Calculated properties

Within r2SCAN+rVV10, the etch step *NbOF + *F → NbOF2(g) (the Nb is an adatom, and takes F from the terrace) on Nb(110) with 7.3 F per nm² on its terrace (1.23 nm² cell) is found to have a zero-point-energy contribution to the activation barrier of -0.03 eV.
Within r2SCAN ΔSCF, an O atom (neighbours In at 2.09 Å (which has 5 O), In at 2.13 Å (6 O), In at 2.13 Å (5 O), In at 2.58 Å (6 O); 2.78 Å from the defect) at an O vacancy holding two H (charge 0; as two H on metals; the missing O was bonded to 4 In; nearest metals In at 2.0 Å, In at 2.2 Å, In at 2.3 Å, In at 2.6 Å and In at 3.7 Å) in amorphous In₂O₃ (a-In₂O₃) (remark: not checked against measurements; a learned potential made the glass) is found to have an EB(O 1s) − ⟨EB(O 1s, defect-free film)⟩ of -0.01 eV.
N_O in amorphous In-Ga-Zn-O (In:Ga:Zn = 1:2:1) (O site, original bond lengths Zn–O 1.99 Å, In–O 2.16 and 2.23 Å, Ga–O 2.18 Å, EF at the CBM, referenced to ½N₂ and ½O₂) was studied in DFT (r2SCAN) (remark: a learned potential made the glass; not checked against measurements, and a related check on crystals missed; a single hole may be bound too weakly; one site in one model), where its formation energy at charge 0 equals 4.46 eV.
Within DFT (r2SCAN), oxygen vacancy in amorphous mixed In–Ga oxide, metal ratio In:Ga = 2:1 (averaged across samples, EF at the CBM, relative to half the O₂ energy) (remark: a learned potential made the glass; not checked against measurements) is found to have a lowest defect formation energy over all sites, charge state +2 of 1.32 eV and a lowest defect formation energy over all sites, charge state 0 of 2.62 eV.
Within r2SCAN+rVV10, one He atom in non-crystalline TiO₂ (static geometry at the minimum-energy site of one simulation cell, centre 2.58 Å from the closest atom of the guest-free glass, closest contact He···O = 2.62 Å) (remark: a learned potential made the glass) is found to have a rigid-host harmonic ω_max of the guest of 250 cm⁻¹, a 2nd highest harmonic normal-mode frequency of the gas species with the glass network fixed of 230 cm⁻¹ and a guest harm. vib. freq. (3rd highest, glass fixed) of 80 cm⁻¹.
the aqueous oxidation of the Si-Si bond of Si(SiH3)(PH2)(OH)-SiH3 (a cluster model of silicon with phosphorus) by HO2⁻ (extra explicit H2O: 3, etchant: 1 mol/L, reaction type: multistep oxidation) was studied in DLPNO-CCSD(T)/CBS//B3LYP-D4 plus ωB97M-V/SMD solvation (remark: this method missed its lab check; the change with temperature is unreliable), where its log10 of the per-bond transition state theory rate in s⁻¹ at 80 °C in 1 M etchant equals 6.8.
An ordered monolayer of the sulfonic acid C8H18O3S (R-SO3H → RSO3* + H*, R = octyl, H* on a surface anion) on (001) face of bare monoclinic WO₃ was studied in r2SCAN+rVV10 on rev-vdW-DF2 geometries (remark: not checked against measurements; a small difference, which magnifies errors; at one density or more, protons moved, so the layer isn't quite the equation's product), where its reaction energy per additional molecule as coverage goes from 1.84 to 3.69 nm⁻² (negative if favourable) equals -2.0 eV.
D022 Al3Hf [I4/mmm] (r2SCAN structure) was studied in LAK + Boltzmann transport with a constant relaxation time (remark: the same calculation in r2SCAN missed its lab check on Hall coefficients for a constant mean free path; a component's sign depends on the scattering that is assumed), where its ordinary Hall coefficient for B ∥ a and ωcτ ≪ 1 at 295 K (RH < 0 for electrons) equals -0.364 ×10⁻¹⁰ m³/C, its ordinary part of the weak-field Hall coefficient at 295 K for H//c (RH < 0 if electron-like) equals 1.01 ×10⁻¹⁰ m³/C and its ordinary Hall effect (OHE) coefficient averaged over orientations at 295 K (weak field, negative for electrons) equals 0.094 ×10⁻¹⁰ m³/C.
the gas-phase reaction SiH3(NHEt) → SiH3(NH2) + C2H4 was studied in ωB97M-V//PBE0-D3(BJ) (remark: not checked against measurements), where its enthalpy of activation at 298 K (one step) equals 295.8 kJ/mol, its ΔG‡ (298 K, 1 bar), one step equals 297 kJ/mol, its ΔG‡ (500 K, 1 bar), one step equals 298 kJ/mol and its ΔG‡ (700 K, 1 bar), one step equals 298 kJ/mol.
Within r2SCAN ΔSCF on r2SCAN+rVV10 geometries, a C atom (in C7H18NSi, which has no bond to the surface; bonded to 2 H, N and C; one of 2 alike) of reacted trimethyl(pyrrolidino)silane (turned into C7H18NSi (with H from the slab, with no bond to the surface)) on (111)-oriented TiN with O on every N site of the next growth layer and H attached to one of every three such O atoms (adsorbed at an areal density of 1.08/nm²) (remark: not checked against measurements; an idealized termination; other products may be lower; the hole is probably overscreened in this small cell; a charge-transfer final state, so the main line may lie higher) is found to have a core-level C 1s binding-energy shift (relative to C bonded to 2 H, N and C in gaseous SiMe3(NC4H8), after adding the adsorbate-free surface's work function) of 0.08 eV and a final-state (screening) part of the C 1s shift (relative to C bonded to 2 H, N and C in gaseous SiMe3(NC4H8), after adding the adsorbate-free surface's work function) of -1.46 eV.
An O atom (bonded to 3 In; 2.72 Å from the defect) at an O vacancy holding one H (charge +1; as H on metal; the missing O was bonded to 2 In and 2 Zn; nearest metals Zn at 2.2 Å, In at 2.2 Å, Zn at 2.6 Å, Zn at 2.6 Å and In at 2.7 Å) in non-crystalline In–Ga–Zn oxide with [In]:[Ga]:[Zn] = 5:1:6 was studied in DFT (r2SCAN) (remark: not checked against measurements; a learned potential made the glass; without the cell's charged background, about 0.2 eV higher per unit of positive charge; with the core hole its sign may differ), where its initial-state oxygen 1s core-electron binding energy minus its mean value in the film without defects equals -0.06 eV and its O 1s binding energy shift in the initial-state approximation, relative to the same atom without the defect equals -0.04 eV.
Within HSE06 (relaxed in HSE06), a single absorbed water molecule in amorphous Ga₂O₃ (as H2O or 2 OH) (at a site beside a void where it rests at charge 0 as two hydroxyls, with O bonded to Ga at 1.88 Å, Ga at 1.95 Å, and O bonded to Ga at 1.99 Å, Ga at 2.03 Å) (remark: a learned potential made the glass; not checked against measurements, and a related check on crystals missed; one site in one model; includes a lasting rearrangement of the glass) is found to have an E(2 OH) − E(intact molecule) of -0.39 eV.
Within DFT (r2SCAN), an In atom (bonded to 5 O; 3.94 Å from the defect) at an O vacancy holding one H (charge +1; as H on metal; the missing O was bonded to 3 Ga; nearest metals Ga at 1.8 Å, Ga at 2.2 Å, Ga at 2.3 Å, Ga at 2.8 Å and Ga at 3.4 Å) in amorphous In-Ga-O with In:Ga = 1:5 (remark: such values missed their lab check, which had only other elements; a learned potential made the glass) is found to have a ¹¹⁵In quadrupolar coupling constant C_Q of -306 MHz and a quadrupolar asymmetry parameter ηQ of 0.47.
The In impurity on the (100) surface of cubic Cu [Fm-3m, No. 225] (unreconstructed vicinal (9 -1 1) surface, steps along [011], terrace width 11.4 Å, one In atom per 7.6 Å of step length) was studied in RPBE on rescaled PBEsol geometries (remark: not checked against measurements; the binding is too near zero to tell its sign), where its step binding energy (most stable step site vs. most stable terrace site, positive if the step is favored) equals 0.05 eV, its step energy change Δβ per unit length (In moved from terrace to step) equals -7 meV/Å, its log10 of the step-to-terrace site occupancy ratio (most stable site of each, dilute Boltzmann estimate at 25 °C) equals 0.9, its log10 of the step-to-terrace site occupancy ratio (most stable site of each, dilute Boltzmann estimate at 200 °C) equals 0.6 and its log10 of the step-to-terrace site occupancy ratio (most stable site of each, dilute Boltzmann estimate at 400 °C) equals 0.4.
Within r2SCAN + SOC + Boltzmann transport with a constant mean free path, orthorhombic intermetallic ZrGa₂ [Cmmm, No. 65] (r2SCAN-optimized geometry with lattice parameters a < c < b) (remark: not checked against measurements) is found to have a relative resistivity change in a transverse magnetic field (orbital effect, averaged over three axes, B times mean free path of 100 T nm) of 2.2 %, a relative resistivity change in a transverse magnetic field (orbital effect, averaged over three axes, B times mean free path of 1000 T nm) of 53 %, an orbital magnetoresistance with field parallel to current (average of three axes, B times mean free path = 100 T nm) of 0.92 % and an orbital magnetoresistance with field parallel to current (average of three axes, B times mean free path = 1000 T nm) of 18 %.
the unimolecular decomposition of the free WF₂Cl cation to F + WFCl⁺ was studied in ωB97M-V//ωB97X-D3(BJ) (remark: not checked against measurements; a ground state's spin is unsure), where its fragmentation energy at 0 K equals 5.43 eV.
rutile TiO2 with 2 Al for Ti and 1 O vacancy in 8 formula units (lowest arrangement found, (101) film clamped to the lattice of SnO2, space group P1, the ideal rutile cell's axes) was studied in PBEsol on r2SCAN+rVV10 geometries (remark: this method missed its lab check), where its ε∞,aa equals 5.07, its ε∞ along b equals 5.13 and its electronic (ion-clamped) permittivity along c equals 6.29.
Si on Se's site in free-standing monolayer 2H-MoSe2 was studied in hybrid DFT (HSE06) (remark: such sites, shapes and spins missed their lab check), where its overall spin moment when the charge is -1 equals 1 μ_B, its Si–Mo bond length to the nearest neighbor (q = -1) equals 2.45 angstrom and its QB(Si) at q = -1 equals 0.17 e.
Within ωB97M-V//ωB97X-D3(BJ), gaseous In(NH2)3 (name: triamidoindium) is found to have a N 2p character of the vertically ionized orbital of 97 % and a hole-orbital RMS radius (vertical ionisation) of 2.0 angstrom.
Within r2SCAN+rVV10, HfO₂ with the monoclinic P21/c structure, Er acceptors on 18.8% of the cation sublattice, O-site vacancies (4.69%) providing charge compensation (zero pressure, one Hf₂₆Er₆O₆₁ SQS) (remark: not checked against measurements) is found to have a Hill-averaged bulk modulus of 185 GPa and an isotropic aggregate shear modulus, (GV + GR)/2 of 90 GPa.
Within DFT-LDA, Pca2₁ ZrO₂ with 6.25% Gd on cation sites, compensated by vacancies on 1.56% of O sites (film orientation (001), +3% biaxial strain, single quasi-random Zr₃₀Gd₂O₆₃ supercell, lowest unconstrained path located for switching 32 formula units) (remark: not checked against measurements; the path passes a structure below both polar states) is found to have a transition-state energy for polarization switching, relative to the initial polar state of 8.6 meV per formula unit.
The reaction MoOF4 → MoOF3* + F* at a full inhibitor layer of acetic acid (bound by AcOH + OH* → C2H3O2* + H2O; 5.4 per nm²) on amorphous Al2O3 with 7.2 OH per nm² (1.11 nm² cell) was studied in rev-vdW-DF2//r2SCAN+rVV10 (remark: not checked against measurements; an unconfirmed saddle; one patch of a glass that a learned potential made; the reference layer relaxed to a lower form; the slab has a lower form), where its ΔETS, inhibited minus uninhibited surface, each at its best site equals 1.87 eV.
Within LAK + Landauer transport, interstitial B at the Σ9 (221)[1-10] symmetric tilt grain boundary in fluorite CoSi2 (solute concentration per unit boundary area: 2.36 nm⁻²) (remark: the same calculation in r2SCAN missed its lab check on pure metals' clean boundaries; the solute changed the boundary's structure; may not be converged) is found to have an impurity-induced excess boundary resistance (resistance × area) of 0 fΩ m², an AR of 2.06 fΩ m², a mean probability of electron backscattering at the interface of 62.4 % and a Landauer G/A of 0.3034 ×10¹⁵ S/m².
Within transition-state theory on r2SCAN+rVV10, the reaction Si-N + HBr → Si-Br + H-N of one molecule with one Si-N bond in amorphous SiCN:H dielectric whose H atomic fraction is 39% (represented by Si₃₆N₂₂C₂₈H₅₄) (for one typical Si–N bond of length 1.77 Å, Si bound to 1 N and 3 C, departing N bound to 3 Si, Si–N–Si angles of 113° and 119° to this bond) (remark: not checked against measurements; the glass is a bond-switching model; the highest of 2 saddles; the molecule is no longer intact at the start; rough, as the saddle's unstable mode wasn't resolved; no tunnelling or back reaction) is found to have a log₁₀(k0/s⁻¹) at 25 °C, with the zero-point term absorbed into the prefactor k0 of 12.7, a log₁₀ of the elementary-step rate constant in s⁻¹ once the molecule has reached the bond, at 400 °C of 1.2, a log₁₀(k0/s⁻¹) at 400 °C, with the zero-point term absorbed into the prefactor k0 of 12.6, a log₁₀ of the elementary-step rate constant in s⁻¹ once the molecule has reached the bond, at 900 °C of 6.1 and a log₁₀(k0/s⁻¹) at 900 °C, with the zero-point term absorbed into the prefactor k0 of 12.6.